DFT results

Crystal  Space group  System  Method  Remark  Result  measured
TiRh₇  Fm3̄m  -  PET-MAD-S 1.6 (machine-learned potential)  without LO-TO splitting  highest-frequency Γ mode without LO–TO splitting 255 cm^-1  -
CdSn₃  I4/mmm  -  GGA-PBEsol  -  orientationally averaged unscreened plasma frequency 8.886 eV; basal-plane Drude plasma energy ħω_p 8.694 eV; Drude plasma frequency for light polarized along c 9.257 eV; directionally averaged resistivity–mean free path product 8.286 10⁻¹⁶ Ω m²; product of resistivity and electron mean free path in the ab plane 8.703 10⁻¹⁶ Ω m²; ρλ figure of merit for c-axis transport 7.561 10⁻¹⁶ Ω m²  -
AlBAs₂  P4̄m2  -  GGA-PBEsol  -  calculated E_g 0.57 eV  -
3C-SiC  F-43m  -  r²SCAN  -  lattice parameter a 4.355 Å; theoretical density 3.224 g cm⁻³; mean distance to the closest neighbouring atom 1.886 Å; shortest Si nearest-neighbour distance 1.886 Å; maximum first-shell bond length around silicon 1.886 Å  a = 4.36 Å (3C, 298 K), density 3.2 g/cm³ (β, powder)
Mg₄AuCu  I422  -  PET-MAD-S 1.6 (machine-learned potential)  -  second-order elastic constant C44 28.08 GPa; Poisson's ratio (Voigt–Reuss–Hill average) 0.335  -
PbCd₂S₂Se  Cmc2₁  -  HSE  -  calculated smallest direct gap 2.820 eV  -
W₂Nb₂Si₃Ge  Pm  -  mBEEF  doubtful: it includes the strain energy of another functional's geometry  formation energy from the elements -0.08 eV atom⁻¹  -
HfNi₃  Pm3̄m  in the HfIr₃ lattice  PET-OMat-S (machine-learned potential)  without LO-TO splitting  highest-frequency Γ mode without LO–TO splitting 140 cm^-1  -
SrPb₅Te₆  C2/m  -  r²SCAN  -  volume 35.5 Å3/atom  -
Fe2Ga2S5  P-3m1  -  r²SCAN+rVV10  not the ground state  lattice parameter a 3.611 Å; unit-cell edge length c 15.04 Å; theoretical density 4.024 g cm⁻³; mean distance to the closest neighbouring atom 2.317 Å; shortest Ga nearest-neighbour distance 2.195 Å; maximum first-shell bond length around gallium 2.325 Å  -
CrNiP  P6̄2m  -  SevenNet-0 (machine-learned potential)  -  frequency of the lowest Γ-point optical mode (negative values denote imaginary frequencies) -41.40 cm^-1  -
Al₄PAsSb₂  I4̄  -  PET-MAD-S 1.6 (machine-learned potential)  -  incompressibility 60 GPa  -
Ru₂CuPtO₈  Immm  -  PET-OMat-S (machine-learned potential)  -  frequency of the lowest Γ-point optical mode (negative values denote imaginary frequencies) 133.7 cm^-1  -
BeZnSe2  P-4m2  -  PBEsol+D3  -  calculated E_g 2.49 eV  -
ZrNbAl  P6₃/mmc  -  GGA-PBEsol  -  density of states within about 0.2 eV of the Fermi energy 0.449 states/eV per atom; modulus of rigidity (Hill average) 67.96 GPa; Young's modulus (Voigt–Reuss–Hill average) 175.1 GPa; second-order elastic constant C11 236.5 GPa; second-order elastic constant C12 119.2 GPa; second-order elastic constant C13 52.52 GPa  -
Ba4Cu2Sb3P  Cm  -  r²SCAN  -  average Cu-site bond length (4 nearest neighbors) 2.622 Å  -
Ga₆PAs₄Sb  P3m1  -  r²SCAN+D3(BJ)  doubtful: the gap is so narrow that the bands may be crossed or inverted  calculated smallest direct gap 0.038 eV  -
Ga₃AlAs₄  P4̄m2  -  optB88-vdW  -  calculated E_g 0.42 eV  Ga0.75Al0.25As (alloy, F-43m): band gap 1.81 eV (film, 300 K, direct, reflectivity)
Nb₃Pd₂  I4/mmm  +1.5% equibiaxial strain in (001)  TPSS  -  density of states within about 0.2 eV of the Fermi energy 0.814 states/eV per atom  -
Z phase (TaCrN)  -  -  LDA  doubtful  density of states within about 0.4 eV of the Fermi energy 0.338 states/eV per atom  -
Al₃BP₃As  Pmm2  -1.5% equibiaxial strain in (001)  GGA-PBEsol  doubtful  low-frequency dielectric constant 11.5  -
ZnSc₂In  Pmmm  -  MACE-MPA-0 (machine-learned potential)  -  volume 20.8 Å3/atom  -
Ti₃Co₂Cu  P4/mmm  -  PBEsol+SOC  -  magnetization M 0.11 μB per atom  -
BaSrAsI  R3m  -0.8% equibiaxial strain in (112̄0)  GGA-PBEsol  -  volume 37.1 Å3/atom  -